According to GGA-PBEsol, monoclinic Cu$_2$InGaO$_4$ (#12) has an average nearest-neighbor distance at the 6-coordinate Ga site of 2.018 Å.

According to GGA-PBE, monoclinic Sc$_4$AlGaN$_6$ (#5) has an average nearest-neighbor distance at the 6-coordinate Ga site of 2.198 Å.

According to GGA-PBEsol, monoclinic Y$_3$Ga$_2$Al$_3$N$_8$ (#8) has an average nearest-neighbor distance at the 6-coordinate Ga site of 2.199 Å.

At the GGA-PBEsol level, GaSn2 (P2) shows an average nearest-neighbor distance at the 6-coordinate Ga site of 2.861 Å.

At the r2SCAN meta-GGA level, Ga3InAlN5 (Cm) shows an average nearest-neighbor distance at the 6-coordinate Ga site of 2.142 Å.

At the GGA-PBE level, monoclinic YGa$_5$N$_6$ (#12) shows an average nearest-neighbor distance at the 6-coordinate Ga site of 2.187 Å.

According to r2SCAN meta-GGA, monoclinic Y$_2$Ga$_3$AlN$_6$ (#8) has an average nearest-neighbor distance at the 6-coordinate Ga site of 2.402 Å.

According to GGA-PBEsol, monoclinic GaAlO$_3$ (#12) has an average nearest-neighbor distance at the 6-coordinate Ga site of 2.001 Å.

At the r2SCAN meta-GGA level, monoclinic Ga$_2$GeSiO$_7$ (#8) shows an average nearest-neighbor distance at the 6-coordinate Ga site of 2.089 Å.

According to GGA-PBE, Sc2InGaN4 (P2/m) has an average nearest-neighbor distance at the 6-coordinate Ga site of 2.235 Å.

According to GGA-PBE, monoclinic Sc$_2$GaAl$_3$N$_6$ (#12) has an average nearest-neighbor distance at the 6-coordinate Ga site of 2.112 Å.

According to GGA-PBE, YSc6GaN8 (C2/m) has an average nearest-neighbor distance at the 6-coordinate Ga site of 2.248 Å.

According to r2SCAN meta-GGA, ScIn2GaN4 (C2/m) has an average nearest-neighbor distance at the 6-coordinate Ga site of 2.195 Å.

According to r2SCAN meta-GGA, Y3Ga4N7 (C2/m) has an average nearest-neighbor distance at the 6-coordinate Ga site of 2.232 Å.

At the r2SCAN meta-GGA level, monoclinic Y$_2$ScGaN$_4$ (#8) shows an average nearest-neighbor distance at the 6-coordinate Ga site of 2.330 Å.

At the GGA-PBEsol level, monoclinic Ga$_3$SbSe$_3$Te$_3$ (#8) shows an average nearest-neighbor distance at the 6-coordinate Ga site of 2.922 Å.

At the GGA-PBE level, monoclinic Ge$_2$Ga$_2$Te$_5$ (#8) shows an average nearest-neighbor distance at the 6-coordinate Ga site of 2.949 Å.

According to GGA-PBEsol, monoclinic YSc$_2$Ga$_3$N$_6$ (#12) has an average nearest-neighbor distance at the 6-coordinate Ga site of 2.245 Å.

At the GGA-PBEsol level, monoclinic Cu$_2$GaAlO$_4$ (#10) shows an average nearest-neighbor distance at the 6-coordinate Ga site of 1.983 Å.

At the DFT-LDA level, monoclinic Sc$_3$In$_2$GaN$_6$ (#12) shows an average nearest-neighbor distance at the 6-coordinate Ga site of 2.171 Å.

At the r2SCAN meta-GGA level, Sc5GaN6 (C2/m) shows an average nearest-neighbor distance at the 6-coordinate Ga site of 2.211 Å.

According to DFT-LDA, monoclinic Ga$_5$SbSe$_4$Te$_5$ (#8) has an average nearest-neighbor distance at the 6-coordinate Ga site of 2.791 Å.

At the r2SCAN meta-GGA level, monoclinic ordered Ga$_{0.5}$Al$_{0.5}$N (#12) shows an average nearest-neighbor distance at the 6-coordinate Ga site of 2.079 Å.

According to r2SCAN meta-GGA, monoclinic Y$_3$Sc$_2$Ga$_3$N$_8$ (#8) has an average nearest-neighbor distance at the 6-coordinate Ga site of 2.345 Å.

At the r2SCAN meta-GGA level, monoclinic YScGaN$_3$ (#12) shows an average nearest-neighbor distance at the 6-coordinate Ga site of 2.245 Å.

According to GGA-PBEsol, monoclinic Pb$_2$Ga$_2$Te$_5$ (#8) has an average nearest-neighbor distance at the 6-coordinate Ga site of 3.015 Å.

According to GGA-PBE, Y2Sc3GaN6 (Cm) has an average nearest-neighbor distance at the 6-coordinate Ga site of 2.309 Å.

At the r2SCAN meta-GGA level, monoclinic ordered Sc$_{0.75}$Ga$_{0.25}$N (#12) shows an average nearest-neighbor distance at the 6-coordinate Ga site of 2.201 Å.

According to r2SCAN meta-GGA, monoclinic Ge$_2$GaSbTe$_5$ (#8) has an average nearest-neighbor distance at the 6-coordinate Ga site of 2.999 Å.